First-principles data

compound, space group, case, functional, result
Li2SnTeO6, Pnn2, -, r2SCAN, electron effective mass m* 0.46 m_0
CaHgSn2O6, P21/m, temperature: 300, "Boltzmann equation in PET-MAD, on a structure that the potential relaxed and DFT didn't", "direction-averaged lattice thermal conductivity at 300 K from the phonon BTE with a machine-learning interatomic potential 3.54 W m⁻¹ K⁻¹; lattice thermal conductivity (LTC) along the highest-LTC direction, MLFF-based BTE, 300 K 4.24 W m⁻¹ K⁻¹; lattice contribution to the thermal conductivity at 300 K, minimized over direction (Boltzmann equation, ML interatomic potential) 3.00 W m⁻¹ K⁻¹; κ_L anisotropy (max/min) at 300 K from the phonon BTE with an ML potential 1.41; orientation-averaged phonon thermal conductivity at 300 K excluding phonon-isotope scattering (BTE with MLIP force constants) 3.57 W m⁻¹ K⁻¹; mean relative phonon linewidth at 300 K (BTE, machine-learning potential) 2.2 %"